compound  symmetry  method  result
Sc8RhAg2  #12  r²SCAN  number of electrons in occupied 3d states per Sc atom 1.9; mean energy of the filled scandium 3d states measured from the Fermi level -1.32 eV; number of electrons in occupied 4d states per Rh atom 8.4; mean energy of the filled rhodium 4d states measured from the Fermi level -3.08 eV; number of electrons in occupied 4d states per Ag atom 9.7; mean energy of the filled silver 4d states measured from the Fermi level -5.50 eV
Ba3P2S8  R-3m  r²SCAN+rVV10  number of electrons in occupied 5p states per Ba atom 6.0; occupied Ba 5p band center relative to the valence band maximum -12.23 eV; number of electrons in occupied 3p states per P atom 2.8; number of electrons in occupied 3p states per S atom 4.9; occupied S 3p band center relative to the valence band maximum -2.12 eV
AgNiRuF6  #163  r²SCAN+U  number of electrons in occupied 4d states per Ag atom 9.9; occupied Ag 4d band center relative to the valence band maximum -1.62 eV; number of electrons in occupied 3d states per Ni atom 8.2; occupied Ni 3d band center relative to the valence band maximum -4.05 eV; number of electrons in occupied 4d states per Ru atom 6.0; occupied Ru 4d band center relative to the valence band maximum -2.34 eV
full-Heusler Co2HfSi  -  r²SCAN  number of electrons in occupied 3d states per Co atom 7.9; mean energy of the filled cobalt 3d states measured from the Fermi level -2.28 eV; number of electrons in occupied 5d states per Hf atom 3.4; mean energy of the filled hafnium 5d states measured from the Fermi level -3.32 eV; number of electrons in occupied 3p states per Si atom 3.1; mean energy of the filled silicon 3p states measured from the Fermi level -4.33 eV
ZrAu4Al3  #166  r²SCAN  number of electrons in occupied 4d states per Zr atom 3.2; mean energy of the filled zirconium 4d states measured from the Fermi level -2.48 eV; number of electrons in occupied 5d states per Au atom 9.6; mean energy of the filled gold 5d states measured from the Fermi level -5.75 eV; number of electrons in occupied 3p states per Al atom 2.4; mean energy of the filled aluminum 3p states measured from the Fermi level -4.47 eV
ScMgRhAu  #216  r²SCAN  number of electrons in occupied 3d states per Sc atom 1.9; mean energy of the filled scandium 3d states measured from the Fermi level -2.64 eV; number of electrons in occupied 4d states per Rh atom 8.7; mean energy of the filled rhodium 4d states measured from the Fermi level -2.23 eV; number of electrons in occupied 5d states per Au atom 9.6; mean energy of the filled gold 5d states measured from the Fermi level -5.44 eV
KEuGeS4  P21  r²SCAN+rVV10  number of electrons in occupied 3p states per K atom 6.0; mean energy of the filled potassium 3p states measured from the Fermi level -12.88 eV; number of electrons in occupied 5d states per Eu atom 1.7; number of electrons in occupied 4f states per Eu atom 6.4; mean energy of the filled europium 4f states measured from the Fermi level -1.05 eV; number of electrons in occupied 4s states per Ge atom 1.1
MoRh2Pt  #40  r²SCAN  number of electrons in occupied 4d states per Mo atom 5.1; mean energy of the filled molybdenum 4d states measured from the Fermi level -3.46 eV; number of electrons in occupied 4d states per Rh atom 8.2; mean energy of the filled rhodium 4d states measured from the Fermi level -3.29 eV; number of electrons in occupied 5d states per Pt atom 8.8; mean energy of the filled platinum 5d states measured from the Fermi level -4.42 eV
BaIn4Sn3  #123  r²SCAN  number of electrons in occupied 5p states per Ba atom 6.0; mean energy of the filled barium 5p states measured from the Fermi level -14.71 eV; number of electrons in occupied 5s states per In atom 1.3; mean energy of the filled indium 5s states measured from the Fermi level -5.30 eV; number of electrons in occupied 5p states per In atom 1.9; mean energy of the filled indium 5p states measured from the Fermi level -3.40 eV
Li2AgBi3Se6  C2/m  r²SCAN  number of electrons in occupied 4d states per Ag atom 9.9; occupied Ag 4d band center relative to the valence band maximum -3.50 eV; number of electrons in occupied 6s states per Bi atom 2.0; occupied Bi 6s band center relative to the valence band maximum -10.56 eV; number of electrons in occupied 6p states per Bi atom 2.3; number of electrons in occupied 4p states per Se atom 4.7
PbSiF6  #166  r²SCAN  number of electrons in occupied 2p states per F atom 5.6; occupied F 2p band center relative to the valence band maximum -2.31 eV
Cs4Pa3USe12  #229  r²SCAN+rVV10  number of electrons in occupied 5p states per Cs atom 6.0; occupied Cs 5p band center relative to the valence band maximum -7.85 eV; number of electrons in occupied 6d states per Pa atom 2.8; number of electrons in occupied 5f states per Pa atom 1.7; occupied Pa 5f band center relative to the valence band maximum -1.57 eV; number of electrons in occupied 6d states per U atom 2.7